quartz (SiO$_2$) (No. 154), platinum replacing silicon (Pt$_{\mathrm{Si}}$), charge +1, spin 1/2, about C2 symmetry, nucleus: Pt with 4 O at 1.83 to 1.89 Å, part of the defect and with the most spin
functional: HSE06
remark: transition-metal guests' couplings missed their lab check; the ground state is unsure; the orbital term is left out, and may be large
axial component (A$_∥$ − A$_{iso}$)/2 of the ¹⁹⁵Pt hyperfine tensor: -56.3 MHz